| formula | space group | system | method | remark | result |
|---|---|---|---|---|---|
| PbHg4Se2Te3 | R3m, no. 160 | - | PBEsol | - | E_f -0.16 eV atom⁻¹ |
| W2HfS8 | P-3m1, no. 164 | - | r²SCAN+D3(BJ) | - | electron band mass 0.79 m_0 |
| Ni7Ge | P-6m2, no. 187 | - | r²SCAN | doubtful | E_f -0.07 eV atom⁻¹ |
| Ru2CaBaO6 | Pmn2_1, no. 31 | under 7.5 GPa | MGGAC | - | density of states N(E) averaged over approximately E_F ± 0.4 eV 0.798 states/eV per atom |